DFT results

Formula  Symmetry  Case  Theory  Distance from the Ir atom to its nearest neighbour, S (charge +1) [Å]  Displacement of the Ir atom from the lattice site (charge +1) [Å]  Distance from the Ir atom to its nearest neighbour, S (charge 0) [Å]  Displacement of the Ir atom from the lattice site (charge 0) [Å]  Distance from the Ir atom to its nearest neighbour, S (charge -1) [Å]  Displacement of the Ir atom from the lattice site (charge -1) [Å]
ordered GeSe0.25S0.75  P-1  point defect Ir_Ge, an ordered alloy, on the 2i site with 2 S + 1 Se neighbours at a mean 2.48 Å  DD-RSH-CAM  2.36  0.90  2.35  0.89  2.34  0.92